We ran PBEsol on adsorbed atomic Si on the (0001) surface of Ru (P63/mmc) (unreconstructed, with the B step (close-packed, with a triangular microfacet), on the vicinal (01-19) surface with terraces 10.5 Å wide on average, between A and B steps in turn, one Si per 8.1 Å of step) (remark: the same calculation in r2SCAN+rVV10 missed its lab check) and found that its step-edge binding energy Eb (most favourable terrace site to most favourable step site, positive for attraction to the step) is 0.83 eV, its change in step energy per unit length on moving Si from the terrace to the step is -103 meV/Å, its log₁₀ of the step/terrace Boltzmann population ratio per site at 25 °C (lowest-energy site of each, dilute limit) is 14.0, its log₁₀ of the step/terrace Boltzmann population ratio per site at 200 °C (lowest-energy site of each, dilute limit) is 8.8 and its log₁₀ of the step/terrace Boltzmann population ratio per site at 400 °C (lowest-energy site of each, dilute limit) is 6.2.
When the Pd impurity on the (100) surface of Cu (Fm-3m) (on unreconstructed stepped (9 -1 1) with 11.4 Å terraces and step edges parallel to [011], one Pd every 7.6 Å along the step direction) is calculated with r2SCAN+rVV10 on rescaled PBEsol geometries (remark: this method missed its lab check), the step-edge binding energy Eb (most favourable terrace site to most favourable step site, positive for attraction to the step) is 0.07 eV, the change in step energy per unit length on moving Pd from the terrace to the step is -9 meV/Å, the log₁₀ of the step/terrace Boltzmann population ratio per site at 25 °C (lowest-energy site of each, dilute limit) is 1.1, the log₁₀ of the step/terrace Boltzmann population ratio per site at 200 °C (lowest-energy site of each, dilute limit) is 0.7 and the log₁₀ of the step/terrace Boltzmann population ratio per site at 400 °C (lowest-energy site of each, dilute limit) is 0.5.
When atomic fluorine adsorbed on the (110) surface of AlNi (Pm-3m) (on unreconstructed stepped (5 4 -1) with 10.5 Å terraces and step edges parallel to [1-11], one F every 9.9 Å along the step direction) is calculated with PBEsol (remark: the same calculation in r2SCAN+rVV10 missed its lab check), the step-edge binding energy Eb (most favourable terrace site to most favourable step site, positive for attraction to the step) is 0.57 eV, the change in step energy per unit length on moving F from the terrace to the step is -58 meV/Å, the log₁₀ of the step/terrace Boltzmann population ratio per site at 25 °C (lowest-energy site of each, dilute limit) is 9.7, the log₁₀ of the step/terrace Boltzmann population ratio per site at 200 °C (lowest-energy site of each, dilute limit) is 6.1 and the log₁₀ of the step/terrace Boltzmann population ratio per site at 400 °C (lowest-energy site of each, dilute limit) is 4.3.